Simulation summary

At the DFT-r2SCAN level, IrZn3 (space group P63/mmc, hexagonal) shows a worst-axis resistivity scaling figure of merit ρ0 × λ of 12.6 ×10⁻¹⁶ Ω m². At the DFT-r2SCAN level, LaGaSn2 (space group P4/mmm) shows a worst-axis resistivity scaling figure of merit ρ0 × λ of 20.5 ×10⁻¹⁶ Ω m². According to DFT-r2SCAN, CaIr4B4 (space group P42/nmc, tetragonal) has a worst-axis resistivity scaling figure of merit ρ0 × λ of 21.7 ×10⁻¹⁶ Ω m². At the DFT-r2SCAN level, Zr4TiGa3 (space group Pmm2, orthorhombic) shows a worst-axis resistivity scaling figure of merit ρ0 × λ of 43.5 ×10⁻¹⁶ Ω m². According to r2SCAN+rVV10, TaNb2Te4S2 (space group P3m1, trigonal) has a worst-axis resistivity scaling figure of merit ρ0 × λ of 375 ×10⁻¹⁶ Ω m² and a spin polarization of the current of 29 %. According to DFT-r2SCAN, HfNbMnFe (space group P4mm, tetragonal) has a worst-axis resistivity scaling figure of merit ρ0 × λ of 31.4 ×10⁻¹⁶ Ω m². At the DFT-r2SCAN level, TiRh (space group Cmcm, orthorhombic) shows a worst-axis resistivity scaling figure of merit ρ0 × λ of 77.6 ×10⁻¹⁶ Ω m². At the DFT-r2SCAN level, Ti5WGa4 (space group P4/mmm, tetragonal) shows a worst-axis resistivity scaling figure of merit ρ0 × λ of 72.9 ×10⁻¹⁶ Ω m² and a spin polarization of the current of -16 %. At the DFT-r2SCAN level, Ba3Zn2In3 (space group Cmcm, orthorhombic) shows a worst-axis resistivity scaling figure of merit ρ0 × λ of 58.8 ×10⁻¹⁶ Ω m². At the DFT-r2SCAN level, Pd2AgAl3 (space group P4/mmm, tetragonal) shows a worst-axis resistivity scaling figure of merit ρ0 × λ of 12.0 ×10⁻¹⁶ Ω m². At the DFT-r2SCAN level, Mn2CoZn (space group P4mm, tetragonal) shows a worst-axis resistivity scaling figure of merit ρ0 × λ of 18.3 ×10⁻¹⁶ Ω m² and a spin polarization of the current of 21 %. According to r2SCAN+rVV10, Ag2InSnS4 (space group Pmn21, orthorhombic) has a worst-axis resistivity scaling figure of merit ρ0 × λ of 748 ×10⁻¹⁶ Ω m².